One triplet O2 molecule in Si₅₂N₅₆H₁₆ model of Si-rich a-SiN:H with 13% hydrogen content (at one cell's lowest site, centred 2.04 Å from the nearest atom of the undisturbed glass, closest contact O to H 2.13 Å) was studied in r2SCAN on r2SCAN+rVV10 geometries (remark: not checked against measurements; the glass is a bond-switching model; the search can miss sites where the gas takes an electron or reacts), where its incorporation energy E_inc (free-gas reference, negative means bound) equals 0.33 eV.